Simulation summary

According to PBEsol, a single Au atom adsorbed on W(110) (remark: the same calculation in r2SCAN+rVV10 missed its lab check on metal adatoms) has an adatom binding energy relative to the free atom (negative = bound) of -4.143 eV. According to HSE06 on r2SCAN geometries, an O atom (bonded to 4 In; 3.81 Å from the defect) at an O vacancy holding one H (charge +1; as H on metal; the missing O was bonded to 3 In and 1 Zn; nearest metals Zn at 2.0 Å, In at 2.2 Å, In at 2.2 Å, In at 2.7 Å and Zn at 3.3 Å) in amorphous indium zinc oxide with an atomic In:Zn ratio of 1:1 (remark: such values missed their lab check; a learned potential made the glass) has a nuclear quadrupole coupling constant C_Q of ¹⁷O of -1.74 MHz. According to LDA on r2SCAN+rVV10 geometries, a free-standing (110) film of 7 cation layers cut from tetragonal (P42/nmc) HfO2 (indexed on a 3.6 × 3.6 × 5.2 Å cell, bare, held to its symmetry) (remark: not checked against measurements; keeps its phase only while its symmetry is held) has a surface energy γ (mean of both faces) of 2.20 J/m2, a total energy relative to the bulk m-phase (P21/c) of 624.9 meV per cation and an abs. face-to-face vacuum-level offset of 0.00 eV. According to r2SCAN, an O atom (bonded to 1 In, 1 Ga and 1 Zn; 3.28 Å from the defect) at interstitial H (charge -1; as H on metal; nearest metals In at 1.9 Å, In at 2.3 Å, Ga at 3.2 Å, In at 3.2 Å and In at 3.3 Å) in amorphous InGaZnO4 of low density (5.53 g/cm³) (remark: such values missed their lab check; a learned potential made the glass; usually not the lowest form at this charge) has a nuclear quadrupole coupling constant C_Q of ¹⁷O of 5.89 MHz and a η (EFG) of 0.35. According to r2SCAN ΔSCF, Si_{In} in bixbyite indium oxide (Ia-3) (charge +1, on the In site with 6 O at 2.18 Å, atom: O with 1 Si at 1.86 Å and 3 In at 2.22 to 2.31 Å, 1.9 Å from the defect) (remark: such values missed their lab check) has an EB(O 1s) − EB(O 1s, perfect crystal) of 0.51 eV, an initial-state O 1s binding-energy shift with respect to the pristine crystal of 0.36 eV and a final-state term of the O 1s CLS (referenced to the defect-free bulk) of 0.15 eV. According to RPBE, Al at the Σ17 (530)[001] STGB in bcc Mo (areal solute density 1/0.87 nm⁻²) (remark: the same calculation in r2SCAN missed its lab check) has a min E_seg vs. substitutional solute in bulk Mo (E_seg < 0: segregation favored) of -0.13 eV. According to scalar-relativistic r2SCAN, a neutral Co atom interacting with a neutral As atom in vacuum (lowest-lying state found, taken as positive with the positive pole at As) has an electric dipole moment μ(r = 0.6 Å) of 2.10 D, an electric dipole moment μ(r = 0.7 Å) of 0.95 D, an electric dipole moment μ(r = 0.8 Å) of -1.33 D, an electric dipole moment μ(r = 0.9 Å) of -0.83 D, an electric dipole moment μ(r = 1 Å) of -0.41 D and an electric dipole moment μ(r = 1.1 Å) of 1.14 D. According to r2SCAN ΔSCF on r2SCAN+rVV10 geometries, a Cl atom (bonded to Ta; Cl-Ta 2.28 Å; one of 2 alike) of intact adsorbed TaCl5 on Ir(111) surface with a 1/4 ML (2×2) oxygen overlayer in fcc hollow sites (adsorbate coverage of 0.98 per nm²) (remark: not checked against measurements; at best metastable, as a reacted form is lower; a bond of the surface opens) has a Cl 2p3/2 XPS chemical shift from Cl in the 2.32 Å Cl–Ta bond of gas-phase TaCl5 (work function of the adsorbate-free surface added) of -1.65 eV, an initial-state part of the Cl 2p3/2 shift (relative to Cl bonded to Ta in gaseous TaCl5, 2.32 Å from its heavy neighbour, after adding the adsorbate-free surface's work function) of -0.14 eV and a final-state (screening) part of the Cl 2p3/2 shift (relative to Cl bonded to Ta in gaseous TaCl5, 2.32 Å from its heavy neighbour, after adding the adsorbate-free surface's work function) of -1.51 eV.